First-principles data

Compound; Symmetry; System; Method; Calculated band gap [eV]; experiment
tetragonal NaAlSnSe₄; I4̄, no. 82; -; r2SCAN meta-GGA; 2.58; -
rhombohedral Hg₃ZnSe₄; R3m, no. 160; -1% biaxial strain parallel to (112̄0); r2SCANh; 0.21; -
tetragonal Ru₂Ga₃; I4/mmm, no. 139; under uniaxial strain of +0.75% in the [100] direction; r2SCAN meta-GGA; 0.00; -
chalcopyrite silver gallium selenide; -; -; B3LYP; 1.47; band gap = 1.8 eV
tetragonal MgHgS₂; P4̄m2, no. 115; -; evGW@r2SCAN; 2.53; -
monoclinic Au₄CuIn; C2/m, no. 12; -; r2SCAN meta-GGA; 0.00; -
tetragonal VTa₃; P4/mmm, no. 123; constrained to the VW₃ lattice; HSE12; 0.00; -
antiperovskite Mg₃NBi; -; -; DSH; 1.09; -
Zn2SnSiAs4; I-42m; -0.8% biaxial strain in the (001) plane; HISS; 1.14; -
tetragonal Hf₃Ni₂Ga; P4/mmm, no. 123; -; WC; 0.00; -
monoclinic Y₂Ag₂Se₃S; Cm, no. 8; -; r2SCAN meta-GGA; 2.16; -
InScAl3N5; R3m; +1.2% uniaxial strain along [0001]; r2SCAN+D3(BJ)+SOC; 1.86; -